formula & space group & system & method & remark & result \\
\hline
RuNbK2O6 & Fm-3m, cubic & - & DFT (PBEsol) & - & density of states within about 0.4 eV of the Fermi energy 0.484 states/eV per atom \\
TaZr2S6 & - & V(Zr)⁰ in a sheet, 27-atom simulation cell & r2SCAN+SOC & doubtful & density of states within about 0.4 eV of the Fermi energy 0.369 states/eV per atom \\
Ni9PtCo2Fe4 & Pmmm, orthorhombic & - & HSEsol & - & density of states within about 0.4 eV of the Fermi energy 0.210 states/eV per atom; spin polarization near the Fermi level -10.97 %; largest local spin magnetic moment μ_spin 3.479 μB \\
Al2ZnNi2 & P-3m1, trigonal & V(Ni)⁰, 30-atom simulation cell & SCAN & - & density of states within about 0.4 eV of the Fermi energy 0.403 states/eV per atom \\
Ti2Cr2AlC3 & P63/mmc & - & mBEEF & - & density of states within about 0.4 eV of the Fermi energy 0.334 states/eV per atom; spin polarization near the Fermi level 30.89 %; largest local spin magnetic moment μ_spin 2.263 μB \\
Ta5TiC3 & R3, rhombohedral & - & r2SCAN+D3(BJ) & - & density of states within about 0.4 eV of the Fermi energy 0.427 states/eV per atom \\
ZrHf4Se8Te2 & P3m1, trigonal & V(Hf)⁰ (site 2 of 4), 45-atom simulation cell & HSE12s & - & density of states within about 0.4 eV of the Fermi energy 0.095 states/eV per atom \\
Sc8C4N & R-3m, rhombohedral & P(N), substituted fraction x = 1/4 & DFT (r2SCAN) & doubtful: the average over energy may be far from the value at the Fermi level itself, and can even change the other way & density of states within about 0.4 eV of the Fermi energy 0.486 states/eV per atom \\
InRh4Ca2Sb3 & P-4m2, tetragonal & V(Sb)⁰ (4-fold site), 30-atom simulation cell & BEEF-vdW & - & density of states within about 0.4 eV of the Fermi energy 0.606 states/eV per atom \\
Zr5S8 & C2/m & - & OFR2 & - & density of states within about 0.4 eV of the Fermi energy 0.430 states/eV per atom \\
PdTa & P4/nmm, tetragonal & Mg(Pd), substituted fraction x = 1/16 & HISS & - & density of states within about 0.4 eV of the Fermi energy 0.399 states/eV per atom \\
CoFeSi & Pnma, orthorhombic & - & vdW-DF-cx & - & density of states within about 0.4 eV of the Fermi energy 0.995 states/eV per atom; spin polarization near the Fermi level -40.74 %; largest local spin magnetic moment μ_spin 1.944 μB \\